DFT results

Formula  System  Functional  Remark  Result
formation of [Zr(C<sub>4</sub>H<sub>3</sub>O<sub>6</sub>)(OH)(H<sub>2</sub>O)<sub>3</sub>] from [Zr(OH)<sub>4</sub>(H<sub>2</sub>O)<sub>2</sub>] and C<sub>4</sub>H<sub>6</sub>O<sub>6</sub> in aqueous solution with release of 2 H<sub>2</sub>O  ligand, in any protonation state: L-tartrate  LC-ωPBE-D3(BJ)/SMD//B3LYP-D4 with no outer waters  not checked against measurements, and ωB97M-V/SMD's mean absolute error on binding constants is 8.1 log units  log10 of the equilibrium constant at 25 °C 12.1
aqueous equilibrium [NbO(OH)4(H2O)]⁻ + C2H2O4 ⇌ [NbO(C2O4)(OH)2(H2O)]⁻ + 2 H2O  ligand, in any protonation state: oxalate  r2SCAN-D4/SMD//B3LYP-D4 with no outer waters  not checked against measurements, and ωB97M-V/SMD's mean absolute error on binding constants is 8.1 log units  log10 of the equilibrium constant at 25 °C 18.6
aqueous ligand exchange reaction [Ge(OH)<sub>6</sub>]²⁻ + C<sub>2</sub>H<sub>5</sub>NO<sub>2</sub> → [Ge(C<sub>2</sub>H<sub>4</sub>NO<sub>2</sub>)(OH)<sub>5</sub>]²⁻ + H<sub>2</sub>O  ligand, in any protonation state: glycinate  DLPNO-CCSD(T)/CBS//B3LYP-D4 plus ωB97M-V/SMD solvation with no outer waters  not checked against measurements, and ωB97M-V/SMD's mean absolute error on binding constants is 8.1 log units  log10 of the equilibrium constant at 25 °C 5.8
Cl⁻ substitution at [PtCl3(OH)3]²⁻ in water (consuming H⁺ and giving [PtCl4(OH)2]²⁻ + H2O)  -  r2SCAN-D4/SMD//B3LYP-D4 with no outer waters and a literature proton hydration energy  not checked against measurements, and ωB97M-V/SMD's mean absolute error on binding constants is 8.1 log units  log10 of the equilibrium constant at 25 °C 14.0
reaction of [VO(OH)<sub>3</sub>] with H<sub>4</sub>SiO<sub>4</sub> in water to give [VO(H<sub>3</sub>SiO<sub>4</sub>)(OH)<sub>2</sub>] and H<sub>2</sub>O  ligand, in any protonation state: silicate  r2SCAN-D4/SMD//B3LYP-D4 with no outer waters  not checked against measurements, and ωB97M-V/SMD's mean absolute error on binding constants is 8.1 log units  log10 of the equilibrium constant at 25 °C -0.2
reaction [SiO(OH)<sub>3</sub>]⁻ + C<sub>3</sub>H<sub>4</sub>O<sub>4</sub> ⇌ [Si(C<sub>3</sub>H<sub>2</sub>O<sub>4</sub>)(OH)<sub>3</sub>]⁻ + H<sub>2</sub>O in aqueous solution  ligand, in any protonation state: malonate  ωB97M-V/C-PCM//B3LYP-D4 with no outer waters  not checked against measurements, and ωB97M-V/SMD's mean absolute error on binding constants is 8.1 log units  log10 of the equilibrium constant at 25 °C 8.9
reaction [B(OH)<sub>4</sub>]⁻ + HF ⇌ [BF(OH)<sub>3</sub>]⁻ + H<sub>2</sub>O in aqueous solution  -  ωB97M-V/SMD//B3LYP-D4 with 12 explicit outer waters  not checked against measurements, and ωB97M-V/SMD's mean absolute error on binding constants is 1.8 log units  log10 of the equilibrium constant at 25 °C 5.6; standard Gibbs energy of reaction at 25 °C -32.1 kJ/mol
the aqueous equilibrium [TiO(OH)4]²⁻ + C2H2O4 ⇌ [TiO(C2O4)(OH)2]²⁻ + 2 H2O  ligand, in any protonation state: oxalate  LC-ωPBE-D3(BJ)/SMD//B3LYP-D4 with no outer waters  not checked against measurements, and ωB97M-V/SMD's mean absolute error on binding constants is 8.1 log units  log10 of the equilibrium constant at 25 °C 28.8
the aqueous equilibrium [Ge(OH)6]²⁻ + H3PO4 ⇌ [Ge(HPO4)(OH)4]²⁻ + 2 H2O  ligand, in any protonation state: phosphate  ωB97M-V/SMD//B3LYP-D4 with 12 explicit outer waters  not checked against measurements, and ωB97M-V/SMD's mean absolute error on binding constants is 1.8 log units  log10 of the equilibrium constant at 25 °C 9.4; standard Gibbs energy of reaction at 25 °C -53.9 kJ/mol
the aqueous equilibrium [TiO(H2O)5]²⁺ + HSO4⁻ + H⁺ ⇌ [Ti(SO4)(H2O)5]²⁺ + H2O  ligand, in any protonation state: sulfate  PBE0-D3(BJ)/SMD//B3LYP-D4 with no outer waters and a literature proton hydration energy  not checked against measurements, and ωB97M-V/SMD's mean absolute error on binding constants is 8.1 log units  log10 of the equilibrium constant at 25 °C -11.4
the aqueous equilibrium [Hf(OH)2(H2O)6]²⁺ + NO3⁻ + H⁺ ⇌ [Hf(NO3)(OH)(H2O)5]²⁺ + 2 H2O  ligand, in any protonation state: nitrate  ωB97M-V/C-PCM//B3LYP-D4 with no outer waters and a literature proton hydration energy  not checked against measurements, and ωB97M-V/SMD's mean absolute error on binding constants is 8.1 log units  log10 of the equilibrium constant at 25 °C -0.4
reaction [BF(OH)<sub>3</sub>]⁻ + HF ⇌ [BF<sub>2</sub>(OH)<sub>2</sub>]⁻ + H<sub>2</sub>O in aqueous solution  -  ωB97M-V/SMD//B3LYP-D4 with 12 explicit outer waters plus a DLPNO-CCSD(T) correction found without them  not checked against measurements, and ωB97M-V/SMD's mean absolute error on binding constants is 1.8 log units  log10 of the equilibrium constant at 25 °C 4.7
reaction [AsO<sub>2</sub>(OH)<sub>2</sub>]⁻ + C<sub>4</sub>H<sub>6</sub>O<sub>6</sub> ⇌ [As(C<sub>4</sub>H<sub>3</sub>O<sub>6</sub>)(OH)<sub>3</sub>]⁻ + H<sub>2</sub>O in aqueous solution  ligand, in any protonation state: L-tartrate  PBE0-D3(BJ)/SMD//B3LYP-D4 with 12 explicit outer waters  not checked against measurements, and ωB97M-V/SMD's mean absolute error on binding constants is 1.8 log units  log10 of the equilibrium constant at 25 °C -3.3
the aqueous equilibrium [MoO3F(OH)]²⁻ + HF ⇌ [MoO3F2(H2O)]²⁻  -  r2SCAN-D4/SMD//B3LYP-D4 with no outer waters  not checked against measurements, and ωB97M-V/SMD's mean absolute error on binding constants is 8.1 log units  log10 of the equilibrium constant at 25 °C 5.7
reaction [MoO<sub>2</sub>F<sub>2</sub>(OH)(H<sub>2</sub>O)]⁻ + HF ⇌ [MoO<sub>2</sub>F<sub>3</sub>(H<sub>2</sub>O)]⁻ + H<sub>2</sub>O in aqueous solution  -  ωB97M-V/SMD//B3LYP-D4 with 12 explicit outer waters  not checked against measurements, and ωB97M-V/SMD's mean absolute error on binding constants is 1.8 log units  log10 of the equilibrium constant at 25 °C 5.6; standard Gibbs energy of reaction at 25 °C -31.7 kJ/mol
reaction of [Sn(OH)<sub>4</sub>(H<sub>2</sub>O)<sub>2</sub>] with NH<sub>3</sub> in water to give [Sn(NH<sub>3</sub>)(OH)<sub>4</sub>(H<sub>2</sub>O)] and H<sub>2</sub>O  -  DLPNO-CCSD(T)/CBS//B3LYP-D4 plus ωB97M-V/SMD solvation with no outer waters  not checked against measurements, and ωB97M-V/SMD's mean absolute error on binding constants is 8.1 log units  log10 of the equilibrium constant at 25 °C 5.6
reaction [Sb(HO<sub>2</sub>)(OH)<sub>5</sub>]⁻ + H<sub>2</sub>O<sub>2</sub> ⇌ [Sb(HO<sub>2</sub>)<sub>2</sub>(OH)<sub>4</sub>]⁻ + H<sub>2</sub>O in aqueous solution  ligand, in any protonation state: peroxide  ωB97M-V/SMD//B3LYP-D4 with 12 explicit outer waters plus a DLPNO-CCSD(T) correction found without them  not checked against measurements, and ωB97M-V/SMD's mean absolute error on binding constants is 1.8 log units  log10 of the equilibrium constant at 25 °C 0.2
reaction [MoO<sub>3</sub>(OH)]⁻ + C<sub>6</sub>H<sub>6</sub>O ⇌ [MoO<sub>3</sub>(C<sub>6</sub>H<sub>5</sub>O)]⁻ + H<sub>2</sub>O in aqueous solution  ligand, in any protonation state: phenolate  DLPNO-CCSD(T)/CBS//B3LYP-D4 plus ωB97M-V/SMD solvation with no outer waters  not checked against measurements, and ωB97M-V/SMD's mean absolute error on binding constants is 8.1 log units  log10 of the equilibrium constant at 25 °C -1.1
reaction of [MoO<sub>2</sub>(OH)<sub>2</sub>(H<sub>2</sub>O)] with C<sub>3</sub>H<sub>6</sub>O<sub>3</sub> in water to give [MoO<sub>2</sub>(C<sub>3</sub>H<sub>5</sub>O<sub>3</sub>)(OH)(H<sub>2</sub>O)] and H<sub>2</sub>O  ligand, in any protonation state: L-lactate  ωB97M-V/C-PCM//B3LYP-D4 with no outer waters  not checked against measurements, and ωB97M-V/SMD's mean absolute error on binding constants is 8.1 log units  log10 of the equilibrium constant at 25 °C 2.4
aqueous ligand exchange reaction [WO<sub>2</sub>(HPO<sub>4</sub>)(OH)<sub>2</sub>(H<sub>2</sub>O)]²⁻ + H<sub>3</sub>PO<sub>4</sub> → [WO<sub>2</sub>(HPO<sub>4</sub>)(H<sub>2</sub>PO<sub>4</sub>)(OH)(H<sub>2</sub>O)]²⁻ + H<sub>2</sub>O  ligand, in any protonation state: phosphate  LC-ωPBE-D3(BJ)/SMD//B3LYP-D4 with no outer waters  not checked against measurements, and ωB97M-V/SMD's mean absolute error on binding constants is 8.1 log units  log10 of the equilibrium constant at 25 °C 10.2
the aqueous equilibrium [MoOF3(HF)(H2O)] + HF ⇌ [MoF5(H2O)] + H2O  -  ωB97M-V/C-PCM//B3LYP-D4 with no outer waters  not checked against measurements, and ωB97M-V/SMD's mean absolute error on binding constants is 8.1 log units  log10 of the equilibrium constant at 25 °C -6.3
complexation of aqueous [NbO(OH)3(H2O)2] by NH2OH to form [NbO(NH2OH)(OH)3(H2O)] with loss of H2O  ligand, in any protonation state: hydroxylamine  ωB97M-V/SMD//B3LYP-D4 with no outer waters  not checked against measurements, and ωB97M-V/SMD's mean absolute error on binding constants is 8.1 log units  log10 of the equilibrium constant at 25 °C 2.7; standard Gibbs energy of reaction at 25 °C -15.4 kJ/mol
reaction [Ge(OH)<sub>5</sub>]⁻ + C<sub>2</sub>H<sub>2</sub>O<sub>4</sub> ⇌ [Ge(C<sub>2</sub>O<sub>4</sub>)(OH)<sub>3</sub>(H<sub>2</sub>O)]⁻ + H<sub>2</sub>O in aqueous solution  ligand, in any protonation state: oxalate  LC-ωPBE-D3(BJ)/SMD//B3LYP-D4 with no outer waters  not checked against measurements, and ωB97M-V/SMD's mean absolute error on binding constants is 8.1 log units  log10 of the equilibrium constant at 25 °C 12.4
reaction [Ge(OH)<sub>5</sub>]⁻ + C<sub>2</sub>H<sub>5</sub>NO<sub>2</sub> ⇌ [Ge(C<sub>2</sub>H<sub>4</sub>NO<sub>2</sub>)(OH)<sub>4</sub>]⁻ + H<sub>2</sub>O in aqueous solution  ligand, in any protonation state: glycinate  LC-ωPBE-D3(BJ)/SMD//B3LYP-D4 with no outer waters  not checked against measurements, and ωB97M-V/SMD's mean absolute error on binding constants is 8.1 log units  log10 of the equilibrium constant at 25 °C 3.9